[PBEsol on rescaled r2SCAN geometries] Ir in Fm-3m, no. 225, free-standing 0.68 nm thick (110) film, 5 ML thick (remark: this method missed its lab check on elements' work functions): workfunction ϕ = 4.83 eV